DFT results

Compound & Symmetry & System & experiment & Theory & Remark & Highest optical phonon frequency at Γ [cm^-1] \\
\hline
GaNbO$_4$ & Cmmm, No. 65 & +0.5% biaxial strain parallel to (001) & - & PBE & without LO-TO splitting & 762 \\
CaZrO3 & P3m1 & +1% biaxial strain in the (0001) plane & - & rigid-ion Morse (force field) & without LO-TO splitting & 720 \\
NiCuAl$_5$ & R3m, No. 160 & - & - & PET-OMat-S (machine-learned potential) & without LO-TO splitting & 330 \\
α-LiFeO2-type LiInO$_2$ & - & +1% axial strain in the [001] direction & - & PBEsol & without LO-TO splitting & 546 \\
Mn$_2$AgTe$_4$ & Fd$\bar{3}$m, No. 227 & - & - & PET-OMat-S (machine-learned potential) & without LO-TO splitting & 212 \\
Mg$_3$ZnO$_4$ & Imm2, No. 44 & +2% axial strain in the [100] direction & - & PBE & without LO-TO splitting & 535 \\
BC8 C & - & - & C (diamond, Fd-3m): highest zone-centre phonon 1332.3 cm⁻¹ (triply degenerate, only first-order mode, Raman) & PBEsol & without LO-TO splitting & 1329 \\
CuPt-ordered InGaSb$_2$ & - & -1.2% biaxial strain parallel to (0001) & - & PBE & without LO-TO splitting & 198 \\
WMo3S8 & Cm & +1.5% uniaxial strain along [001] & - & r²SCAN+D3(BJ)-ATM & without LO-TO splitting & 470 \\
K4As3 & Cmcm & - & - & PET-OMat-S (machine-learned potential) & without LO-TO splitting & 237 \\
Sc$_2$F$_3$Br$_3$ & R3, No. 146 & - & - & SevenNet-0+D3(BJ) (machine-learned potential) & without LO-TO splitting & 407 \\
ZnGeBr6 & - & sheet & - & PBE & without LO-TO splitting & 250 \\